Relaxed structures from a DFT study of Ge at the coincidence interface of Mo(110) with Al-terminated α-Al2O3(0001)

They can include metastable forms and reference structures, such as a clean host or a free molecule. Learned potentials proposed many of the starting structures, and made any amorphous part.

A periodic cell (Al32GeMo69O48), relaxed in r2SCAN with the first 27 atoms held:
150
Lattice="6.3667 5.1451 0 -5.4572 7.7176 0 0.1768 0.0924 24.0714" pbc="T T T"
O 5.239 6.445 20.442
O 1.099 3.025 20.467
O 3.167 4.872 20.519
O 0.704 5.77 20.513
O -1.648 6.896 20.548
O 0.429 8.667 20.546
O -2.083 9.647 20.523
O 0.149 11.355 20.457
O -1.373 4.248 20.568
O 2.981 7.551 20.59
O -4.165 8.044 20.561
O 2.474 10.257 20.609
Al -0.515 2.808 21.089
Al 4.003 3.462 21.083
Al -3.272 6.664 21.111
Al 1.34 7.282 21.09
Mo -1.256 5.036 23.339
Mo 3.264 7.663 23.337
Mo 2.335 2.534 23.378
Mo 1.412 5.126 23.393
Mo -4.881 7.73 23.399
Mo 2.358 10.253 23.37
Mo 4.191 5.142 23.454
Mo -2.11 7.685 23.47
Mo -0.348 10.283 23.501
Mo 0.545 7.733 23.584
Mo -0.367 2.527 23.663
Mo 1.311 1.139 1.52
Mo -2.373 3.742 1.501
Mo 3.086 3.724 1.486
Mo 0.392 3.752 1.547
Mo -3.246 6.299 1.48
Mo -0.537 6.288 1.53
Mo 2.199 6.309 1.505
Mo -1.455 8.896 1.547
Mo 1.319 8.876 1.542
Mo 0.399 11.446 1.495
Mo 4.897 6.275 1.571
Mo -0.526 2.432 3.758
Mo 2.202 2.43 3.765
Mo -1.442 4.999 3.753
Mo 1.294 5 3.754
Mo 4.025 4.995 3.752
Mo -5.062 7.572 3.762
Mo -2.341 7.569 3.764
Mo 0.384 7.574 3.762
Mo 3.111 7.58 3.773
Mo -0.526 10.151 3.755
Mo 2.205 10.151 3.757
Mo 1.289 1.125 5.977
Mo -2.337 3.706 5.99
Mo 0.385 3.705 5.995
Mo 3.122 3.711 5.99
Mo -3.24 6.272 5.99
Mo -0.509 6.282 5.993
Mo 2.213 6.279 5.979
Mo 4.932 6.272 5.989
Mo 1.294 8.845 6.004
Mo -1.439 8.852 5.99
Mo 0.399 11.409 5.989
Mo -0.524 2.41 8.199
Mo 2.227 2.411 8.216
Mo -1.42 4.983 8.232
Mo 1.311 4.992 8.222
Mo 4.022 4.956 8.177
Mo -5.087 7.531 8.191
Mo 3.123 7.533 8.233
Mo -2.34 7.558 8.207
Mo 0.398 7.565 8.194
Mo -0.511 10.115 8.228
Mo 2.225 10.105 8.235
Mo 1.218 1.072 10.347
Mo -2.311 3.67 10.442
Mo 0.52 3.753 10.439
Mo 4.882 6.11 10.441
Mo -3.201 6.319 10.429
Mo 2.228 6.25 10.374
Mo 0.431 11.355 10.437
Mo 3.14 3.622 10.476
Mo -0.506 6.305 10.466
Mo -1.409 8.843 10.468
Mo 1.338 8.851 10.508
Ge -0.656 2.429 12.228
Mo 2.224 1.968 12.336
Mo -1.406 4.967 12.414
Mo 2.37 10.336 12.453
Al 2.901 7.706 12.882
Al 6.033 5.122 13.149
Al 1.607 4.683 13.188
Al -0.951 8.51 13.32
O 0.372 1.661 13.805
O 2.268 6.247 13.866
O 4.376 7.676 13.93
O 1.612 11.618 13.945
O 2.432 3.294 14.026
O -0.013 4.482 14.017
O -2.33 5.636 14.038
O -2.678 8.431 13.999
O 1.891 8.835 13.967
O 4.561 5.033 14.061
O -0.243 7.092 14.056
O -0.412 10 14.094
Al 4.053 3.544 14.922
Al -3.265 6.864 14.946
Al -0.572 2.946 14.996
Al 1.255 7.393 14.995
Al 3.777 6.237 15.247
Al 1.946 1.846 15.34
Al -0.846 5.715 15.288
Al 0.997 10.132 15.292
O 3.171 4.72 16.135
O -4.122 7.996 16.099
O 0.883 3.084 16.165
O -1.38 4.112 16.157
O 0.745 5.996 16.174
O 5.303 6.67 16.159
O -1.855 6.974 16.217
O 2.738 7.546 16.161
O 0.485 8.57 16.213
O -1.976 9.879 16.212
O 2.554 10.526 16.176
O 0.011 11.433 16.208
Al 6.145 5.257 17.043
Al 3.405 9.104 17.039
Al 1.608 4.617 17.053
Al -1.127 8.476 17.092
Al -0.462 2.856 17.587
Al 4.097 3.492 17.555
Al -3.185 6.69 17.587
Al 1.354 7.357 17.58
O 0.405 1.444 18.328
O 2.476 3.393 18.35
O 0.213 4.401 18.342
O 4.758 5.042 18.323
O -2.345 5.309 18.399
O 2.218 5.971 18.368
O -0.264 7.229 18.39
O 4.289 7.899 18.375
O -2.532 8.243 18.373
O 2.04 8.887 18.384
O -0.526 9.793 18.374
O 1.573 11.735 18.375
Al 1.907 1.77 19.389
Al -0.793 5.648 19.41
Al 3.761 6.291 19.381
Al 1.001 10.115 19.412
Al 1.65 4.525 19.628
Al 6.166 5.152 19.631
Al -1.105 8.388 19.679
Al 3.473 9.051 19.673

A slab (Al32GeMo69O48), relaxed in r2SCAN with the first 27 atoms held:
150
Lattice="6.3667 5.1451 0 -5.4572 7.7176 0 0 0 35.6" pbc="T T F"
O 1.099 3.025 13.116
O 5.239 6.445 13.091
O 0.149 11.355 13.106
O -1.373 4.248 13.217
O 3.167 4.872 13.168
O 0.704 5.77 13.162
O -1.648 6.896 13.197
O 2.981 7.551 13.239
O -4.165 8.044 13.21
O 0.429 8.667 13.195
O -2.083 9.647 13.171
O 2.474 10.257 13.258
Al -0.515 2.808 13.738
Al 4.003 3.462 13.732
Al 1.34 7.282 13.739
Al -3.272 6.664 13.76
Mo 2.335 2.534 16.026
Mo -1.256 5.036 15.988
Mo 1.412 5.126 16.042
Mo -4.881 7.73 16.048
Mo 3.264 7.663 15.986
Mo 2.358 10.253 16.019
Mo 4.191 5.142 16.103
Mo -2.11 7.685 16.119
Mo 0.545 7.733 16.233
Mo -0.348 10.283 16.15
Mo -0.367 2.527 16.312
Al 1.684 4.624 6.51
Al 6.235 5.263 6.5
Al -1.048 8.481 6.503
Al 3.499 9.127 6.514
O 2.569 3.195 6.647
O 0.497 1.674 6.664
O 0.028 4.401 6.686
O 4.578 5.042 6.676
O -2.232 5.535 6.676
O 2.314 6.181 6.669
O -0.164 7.057 6.665
O 4.385 7.702 6.653
O -2.702 8.254 6.683
O 1.844 8.899 6.694
O -0.41 10.032 6.669
O 1.659 11.553 6.659
Al 4.071 3.538 7.548
Al -0.478 2.894 7.553
Al -3.207 6.753 7.563
Al 1.34 7.395 7.566
Al 1.954 1.799 7.814
Al -0.776 5.657 7.825
Al 3.773 6.303 7.813
Al 1.044 10.157 7.826
O 0.932 3.06 8.835
O -1.36 4.055 8.811
O 3.188 4.698 8.789
O 0.764 5.971 8.831
O 5.309 6.617 8.82
O -4.087 7.906 8.801
O 0.462 8.55 8.822
O -1.965 9.823 8.826
O 2.582 10.464 8.842
O 0.022 11.415 8.839
O -1.8 6.912 8.855
O 2.75 7.563 8.853
Al 1.613 4.587 9.694
Al 6.155 5.235 9.693
Al -1.126 8.442 9.715
Al 3.43 9.084 9.72
Al -0.458 2.836 10.157
Al 4.092 3.468 10.153
Al -3.196 6.685 10.169
Al 1.35 7.338 10.168
O 0.399 1.43 10.992
O 2.493 3.373 11.015
O 0.218 4.381 11.002
O 4.761 5.015 10.982
O 2.218 5.961 11.027
O -0.249 7.217 11.05
O 4.309 7.889 11.043
O -2.524 8.224 11.027
O -0.529 9.782 11.023
O 1.581 11.708 11.044
O -2.349 5.306 11.06
O 2.038 8.868 11.052
Al 1.915 1.78 11.989
Al -0.788 5.644 12.014
Al 3.77 6.29 11.987
Al 1.005 10.122 12.015
Al 1.652 4.528 12.254
Al 6.171 5.154 12.259
Al -1.102 8.386 12.297
Al 3.473 9.05 12.308
Mo 1.485 1.242 18.244
Mo -2.201 3.844 18.225
Mo 3.262 3.832 18.205
Mo -3.077 6.4 18.198
Mo 2.371 6.411 18.224
Mo 0.567 11.55 18.219
Mo 0.565 3.856 18.263
Mo -0.366 6.392 18.252
Mo 5.072 6.383 18.286
Mo -1.286 8.998 18.265
Mo 1.489 8.98 18.256
Mo -0.358 2.546 20.479
Mo 2.37 2.546 20.482
Mo -1.277 5.117 20.467
Mo 1.46 5.113 20.477
Mo 4.186 5.117 20.474
Mo -4.896 7.69 20.475
Mo -2.174 7.689 20.487
Mo 0.552 7.691 20.486
Mo 3.277 7.698 20.485
Mo -0.36 10.271 20.47
Mo 2.372 10.27 20.474
Mo 1.456 1.262 22.706
Mo -2.178 3.829 22.701
Mo 0.551 3.837 22.708
Mo 3.29 3.83 22.716
Mo -3.083 6.407 22.705
Mo -0.353 6.411 22.706
Mo 2.367 6.399 22.707
Mo 5.101 6.401 22.702
Mo -1.282 8.982 22.717
Mo 1.449 8.977 22.71
Mo 0.557 11.54 22.703
Mo -0.357 2.543 24.939
Mo -1.264 5.113 24.934
Mo 1.475 5.137 24.939
Mo 4.198 5.112 24.9
Mo -4.911 7.685 24.937
Mo -2.161 7.713 24.935
Mo 0.535 7.699 24.912
Mo 3.27 7.664 24.933
Mo 2.374 10.259 24.923
Mo 2.36 2.556 24.955
Mo -0.355 10.257 24.963
Mo 1.449 1.202 27.126
Mo 3.353 3.877 27.111
Mo -0.394 6.394 27.113
Mo 2.376 6.397 27.058
Mo 5.118 6.431 27.143
Mo -1.323 8.98 27.143
Mo 1.475 8.981 27.13
Mo 0.562 11.57 27.117
Mo -2.191 3.806 27.157
Mo 0.58 3.837 27.204
Mo -3.122 6.407 27.167
Mo 2.46 10.227 29.027
Mo -0.389 2.65 29.104
Ge 2.22 2.707 29.099
Mo -1.34 5.045 29.085

A slab (Al32GeMo70O48), relaxed in r2SCAN with the first 27 atoms held:
151
Lattice="6.3667 5.1451 0 -5.4572 7.7176 0 0 0 35.6" pbc="T T F"
O 1.099 3.025 13.116
O 5.239 6.445 13.091
O 0.149 11.355 13.106
O -1.373 4.248 13.217
O 3.167 4.872 13.168
O 0.704 5.77 13.162
O -1.648 6.896 13.197
O 2.981 7.551 13.239
O -4.165 8.044 13.21
O 0.429 8.667 13.195
O -2.083 9.647 13.171
O 2.474 10.257 13.258
Al -0.515 2.808 13.738
Al 4.003 3.462 13.732
Al 1.34 7.282 13.739
Al -3.272 6.664 13.76
Mo 2.335 2.534 16.026
Mo -1.256 5.036 15.988
Mo 1.412 5.126 16.042
Mo -4.881 7.73 16.048
Mo 3.264 7.663 15.986
Mo 2.358 10.253 16.019
Mo 4.191 5.142 16.103
Mo -2.11 7.685 16.119
Mo 0.545 7.733 16.233
Mo -0.348 10.283 16.15
Mo -0.367 2.527 16.312
Al 1.684 4.624 6.51
Al 6.235 5.263 6.5
Al -1.048 8.481 6.503
Al 3.499 9.127 6.514
O 2.569 3.195 6.646
O 0.497 1.675 6.664
O 0.028 4.401 6.686
O 4.578 5.042 6.675
O -2.232 5.535 6.676
O 2.314 6.181 6.669
O -0.164 7.057 6.665
O 4.385 7.702 6.652
O -2.702 8.254 6.683
O 1.844 8.899 6.693
O -0.41 10.032 6.669
O 1.659 11.553 6.659
Al 4.071 3.538 7.547
Al -0.478 2.894 7.553
Al -3.207 6.753 7.562
Al 1.34 7.395 7.565
Al 1.954 1.799 7.813
Al -0.776 5.657 7.825
Al 3.773 6.303 7.813
Al 1.044 10.157 7.825
O 0.932 3.061 8.834
O -1.36 4.055 8.811
O 3.187 4.698 8.788
O 0.764 5.972 8.831
O 5.309 6.617 8.82
O -4.088 7.907 8.801
O 0.462 8.551 8.822
O -1.965 9.823 8.826
O 2.582 10.464 8.842
O 0.022 11.415 8.839
O -1.801 6.913 8.855
O 2.75 7.563 8.852
Al 1.613 4.587 9.694
Al 6.155 5.235 9.693
Al -1.126 8.442 9.715
Al 3.43 9.085 9.72
Al -0.458 2.836 10.157
Al 4.092 3.468 10.152
Al -3.196 6.685 10.169
Al 1.35 7.338 10.168
O 0.399 1.43 10.992
O 2.493 3.373 11.015
O 0.218 4.382 11.002
O 4.761 5.015 10.981
O 2.218 5.961 11.027
O -0.249 7.217 11.05
O 4.309 7.889 11.043
O -2.524 8.224 11.027
O -0.529 9.782 11.023
O 1.581 11.708 11.044
O -2.349 5.306 11.06
O 2.038 8.868 11.052
Al 1.915 1.78 11.989
Al -0.788 5.644 12.014
Al 3.77 6.29 11.987
Al 1.005 10.122 12.015
Al 1.652 4.528 12.254
Al 6.171 5.154 12.259
Al -1.102 8.386 12.297
Al 3.473 9.05 12.308
Mo 1.488 1.243 18.243
Mo -2.199 3.845 18.224
Mo 3.261 3.832 18.205
Mo -3.074 6.402 18.199
Mo 2.374 6.41 18.225
Mo 0.569 11.549 18.217
Mo 0.565 3.855 18.264
Mo -0.365 6.393 18.252
Mo 5.074 6.382 18.288
Mo -1.282 8.999 18.265
Mo 1.492 8.979 18.256
Mo -0.355 2.547 20.48
Mo 2.373 2.547 20.483
Mo -1.271 5.115 20.468
Mo 1.463 5.114 20.475
Mo 4.191 5.116 20.479
Mo -4.893 7.692 20.479
Mo -2.173 7.688 20.485
Mo 0.555 7.689 20.483
Mo 3.28 7.694 20.487
Mo -0.358 10.27 20.466
Mo 2.375 10.27 20.476
Mo 1.451 1.26 22.702
Mo -2.168 3.825 22.703
Mo 0.556 3.835 22.709
Mo 3.288 3.835 22.711
Mo -3.076 6.401 22.694
Mo -0.344 6.406 22.703
Mo 2.372 6.404 22.709
Mo 5.1 6.401 22.709
Mo -1.276 8.984 22.712
Mo 1.454 8.975 22.709
Mo 0.562 11.547 22.709
Mo -0.354 2.543 24.948
Mo -1.26 5.112 24.931
Mo 4.188 5.114 24.916
Mo -4.908 7.675 24.922
Mo -2.155 7.716 24.896
Mo 0.552 7.701 24.916
Mo 3.276 7.666 24.943
Mo 2.377 10.238 24.906
Mo 2.367 2.553 24.96
Mo 1.468 5.138 24.959
Mo -0.35 10.28 24.951
Mo -3.078 6.414 27.059
Mo 2.359 6.406 27.072
Mo 5.134 6.394 27.138
Mo -1.236 8.998 27.135
Mo 1.481 8.986 27.148
Mo 0.536 11.521 27.105
Mo 1.469 1.24 27.201
Mo -2.204 3.806 27.201
Mo 3.263 3.808 27.156
Mo 0.531 3.851 27.208
Mo -0.369 6.442 27.168
Mo 2.231 2.54 29.128
Mo -0.314 2.555 29.12
Mo -1.353 5.114 29.106
Mo 2.515 10.532 29.061
Ge -2.343 7.758 29.244

A slab (Al32GeMo69O48), relaxed in r2SCAN with the first 27 atoms held:
150
Lattice="6.3667 5.1451 0 -5.4572 7.7176 0 0 0 35.6" pbc="T T F"
O 1.099 3.025 13.116
O 5.239 6.445 13.091
O 0.149 11.355 13.106
O -1.373 4.248 13.217
O 3.167 4.872 13.168
O 0.704 5.77 13.162
O -1.648 6.896 13.197
O 2.981 7.551 13.239
O -4.165 8.044 13.21
O 0.429 8.667 13.195
O -2.083 9.647 13.171
O 2.474 10.257 13.258
Al -0.515 2.808 13.738
Al 4.003 3.462 13.732
Al 1.34 7.282 13.739
Al -3.272 6.664 13.76
Mo 2.335 2.534 16.026
Mo -1.256 5.036 15.988
Mo 1.412 5.126 16.042
Mo -4.881 7.73 16.048
Mo 3.264 7.663 15.986
Mo 2.358 10.253 16.019
Mo 4.191 5.142 16.103
Mo -2.11 7.685 16.119
Mo 0.545 7.733 16.233
Mo -0.348 10.283 16.15
Mo -0.367 2.527 16.312
Al 1.684 4.624 6.51
Al 6.235 5.263 6.5
Al -1.048 8.481 6.503
Al 3.498 9.127 6.514
O 2.569 3.195 6.646
O 0.497 1.675 6.664
O 0.028 4.401 6.686
O 4.578 5.043 6.675
O -2.232 5.535 6.676
O 2.314 6.181 6.669
O -0.164 7.057 6.665
O 4.385 7.702 6.652
O -2.702 8.254 6.683
O 1.844 8.899 6.693
O -0.41 10.033 6.669
O 1.659 11.553 6.659
Al 4.071 3.538 7.548
Al -0.479 2.894 7.553
Al -3.207 6.753 7.562
Al 1.34 7.395 7.565
Al 1.954 1.799 7.813
Al -0.776 5.657 7.825
Al 3.773 6.303 7.813
Al 1.044 10.157 7.826
O 0.932 3.061 8.834
O -1.36 4.055 8.811
O 3.187 4.698 8.788
O 0.764 5.972 8.831
O 5.309 6.617 8.82
O -4.088 7.906 8.801
O 0.461 8.551 8.822
O -1.966 9.823 8.826
O 2.582 10.464 8.842
O 0.022 11.415 8.839
O -1.801 6.913 8.855
O 2.75 7.563 8.852
Al 1.613 4.588 9.694
Al 6.154 5.235 9.693
Al -1.127 8.442 9.714
Al 3.43 9.085 9.72
Al -0.458 2.836 10.157
Al 4.092 3.468 10.152
Al -3.196 6.686 10.169
Al 1.35 7.338 10.168
O 0.399 1.43 10.992
O 2.493 3.373 11.015
O 0.218 4.382 11.002
O 4.761 5.015 10.982
O 2.218 5.961 11.027
O -0.249 7.217 11.049
O 4.309 7.889 11.043
O -2.524 8.224 11.027
O -0.529 9.782 11.023
O 1.581 11.708 11.044
O -2.349 5.306 11.06
O 2.038 8.868 11.052
Al 1.915 1.78 11.989
Al -0.788 5.644 12.014
Al 3.77 6.29 11.987
Al 1.005 10.122 12.015
Al 1.652 4.528 12.254
Al 6.171 5.154 12.259
Al -1.102 8.386 12.297
Al 3.473 9.05 12.307
Mo 1.485 1.243 18.242
Mo -2.203 3.845 18.226
Mo 3.26 3.833 18.207
Mo -3.075 6.403 18.199
Mo 2.372 6.41 18.224
Mo 0.568 11.549 18.218
Mo 0.563 3.855 18.263
Mo -0.365 6.392 18.251
Mo 5.073 6.381 18.285
Mo -1.285 9.001 18.265
Mo 1.49 8.98 18.255
Mo -0.356 2.548 20.479
Mo 2.368 2.546 20.487
Mo -1.275 5.119 20.466
Mo 1.463 5.118 20.48
Mo 4.191 5.115 20.473
Mo -4.897 7.69 20.482
Mo -2.177 7.687 20.485
Mo 0.551 7.693 20.479
Mo 3.281 7.697 20.481
Mo -0.361 10.27 20.466
Mo 2.371 10.27 20.478
Mo 1.45 1.259 22.704
Mo -2.17 3.833 22.706
Mo 0.546 3.836 22.71
Mo 3.29 3.835 22.71
Mo -3.079 6.408 22.705
Mo -0.353 6.409 22.706
Mo 2.369 6.397 22.692
Mo 5.095 6.401 22.713
Mo -1.284 8.985 22.715
Mo 1.455 8.982 22.706
Mo 0.561 11.548 22.711
Mo -0.356 2.55 24.948
Mo 2.348 2.566 24.95
Mo -1.268 5.122 24.933
Mo 1.475 5.138 24.933
Mo 4.196 5.111 24.907
Mo -4.908 7.673 24.942
Mo -2.169 7.717 24.925
Mo 0.545 7.696 24.884
Mo 3.271 7.67 24.932
Mo 2.383 10.266 24.929
Mo -0.357 10.272 24.959
Mo -2.249 3.744 27.126
Mo 3.23 3.823 27.138
Mo 2.366 6.396 27.065
Mo 5.139 6.387 27.14
Mo -0.326 6.484 27.085
Mo -1.27 8.976 27.114
Mo 1.445 8.978 27.105
Mo 1.476 1.25 27.176
Mo 0.488 3.902 27.22
Mo -3.053 6.373 27.189
Mo 0.59 11.556 27.16
Mo 2.431 10.139 28.959
Mo 2.211 2.52 29.064
Mo -0.237 2.599 29.112
Ge -1.208 5.127 29.136

A slab (Al32GeMo69O48), relaxed in r2SCAN with the first 27 atoms held:
150
Lattice="6.3667 5.1451 0 -5.4572 7.7176 0 0 0 35.6" pbc="T T F"
O 1.099 3.025 13.116
O 5.239 6.445 13.091
O 0.149 11.355 13.106
O -1.373 4.248 13.217
O 3.167 4.872 13.168
O 0.704 5.77 13.162
O -1.648 6.896 13.197
O 2.981 7.551 13.239
O -4.165 8.044 13.21
O 0.429 8.667 13.195
O -2.083 9.647 13.171
O 2.474 10.257 13.258
Al -0.515 2.808 13.738
Al 4.003 3.462 13.732
Al 1.34 7.282 13.739
Al -3.272 6.664 13.76
Mo 2.335 2.534 16.026
Mo -1.256 5.036 15.988
Mo 1.412 5.126 16.042
Mo -4.881 7.73 16.048
Mo 3.264 7.663 15.986
Mo 2.358 10.253 16.019
Mo 4.191 5.142 16.103
Mo -2.11 7.685 16.119
Mo 0.545 7.733 16.233
Mo -0.348 10.283 16.15
Mo -0.367 2.527 16.312
Al 1.685 4.624 6.509
Al 6.235 5.263 6.499
Al -1.048 8.481 6.503
Al 3.499 9.127 6.513
O 2.569 3.195 6.646
O 0.497 1.674 6.663
O 0.028 4.401 6.685
O 4.578 5.042 6.675
O -2.232 5.535 6.676
O 2.314 6.181 6.668
O -0.164 7.057 6.664
O 4.385 7.702 6.652
O -2.702 8.254 6.683
O 1.844 8.899 6.693
O -0.41 10.033 6.669
O 1.659 11.553 6.659
Al 4.071 3.538 7.547
Al -0.478 2.894 7.552
Al -3.207 6.753 7.562
Al 1.34 7.395 7.565
Al 1.954 1.799 7.813
Al -0.776 5.657 7.824
Al 3.773 6.303 7.812
Al 1.044 10.157 7.825
O 0.932 3.061 8.834
O -1.36 4.055 8.81
O 3.187 4.698 8.788
O 0.764 5.971 8.831
O 5.309 6.617 8.819
O -4.088 7.906 8.8
O 0.461 8.551 8.821
O -1.965 9.823 8.825
O 2.582 10.464 8.842
O 0.022 11.415 8.838
O -1.801 6.913 8.855
O 2.75 7.563 8.852
Al 1.613 4.588 9.694
Al 6.155 5.235 9.693
Al -1.127 8.442 9.714
Al 3.43 9.084 9.72
Al -0.458 2.836 10.156
Al 4.092 3.468 10.152
Al -3.196 6.685 10.168
Al 1.35 7.338 10.167
O 0.399 1.43 10.992
O 2.493 3.373 11.014
O 0.218 4.382 11.002
O 4.761 5.015 10.981
O 2.218 5.961 11.027
O -0.249 7.217 11.049
O 4.309 7.889 11.042
O -2.524 8.224 11.026
O -0.529 9.782 11.023
O 1.581 11.708 11.043
O -2.349 5.306 11.06
O 2.038 8.868 11.051
Al 1.915 1.78 11.989
Al -0.788 5.644 12.014
Al 3.77 6.29 11.987
Al 1.005 10.122 12.014
Al 1.652 4.527 12.254
Al 6.171 5.154 12.259
Al -1.102 8.386 12.297
Al 3.473 9.05 12.307
Mo 1.488 1.243 18.242
Mo -2.203 3.849 18.22
Mo 3.264 3.833 18.205
Mo -3.075 6.404 18.198
Mo 2.374 6.412 18.224
Mo 0.57 11.55 18.219
Mo 0.568 3.855 18.261
Mo -0.367 6.392 18.253
Mo 5.077 6.385 18.289
Mo -1.283 9.001 18.268
Mo 1.49 8.98 18.255
Mo -0.36 2.546 20.474
Mo 2.373 2.546 20.491
Mo -1.266 5.123 20.464
Mo 1.465 5.117 20.474
Mo 4.191 5.111 20.476
Mo -4.894 7.688 20.482
Mo -2.174 7.692 20.488
Mo 0.555 7.697 20.483
Mo 3.281 7.699 20.485
Mo -0.357 10.27 20.466
Mo 2.374 10.272 20.482
Mo 1.458 1.258 22.707
Mo -2.174 3.829 22.698
Mo 0.554 3.84 22.7
Mo 3.303 3.831 22.706
Mo -3.078 6.407 22.708
Mo -0.357 6.413 22.697
Mo 2.374 6.405 22.677
Mo 5.109 6.4 22.698
Mo -1.266 8.98 22.733
Mo 1.446 8.985 22.71
Mo 0.556 11.549 22.73
Mo -0.346 2.544 24.935
Mo 2.372 2.549 24.95
Mo -1.27 5.124 24.934
Mo 1.465 5.118 24.873
Mo 4.159 5.141 24.916
Mo -4.911 7.679 24.945
Mo -2.162 7.706 24.945
Mo 0.59 7.671 24.916
Mo 3.285 7.696 24.875
Mo 2.378 10.265 24.947
Mo -0.354 10.267 24.99
Mo -0.395 6.385 27.124
Mo 5.147 6.428 27.125
Mo -1.253 8.953 27.131
Mo 0.547 11.576 27.126
Mo 1.509 1.269 27.173
Mo -2.181 3.773 27.172
Mo 3.254 3.834 27.154
Mo 0.567 3.895 27.171
Mo -3.123 6.399 27.172
Ge 2.376 6.407 27.153
Mo 1.498 8.977 27.156
Mo 2.268 2.571 29.045
Mo 2.484 10.245 29.043
Mo -0.272 2.615 29.093
Mo -1.342 5.054 29.093
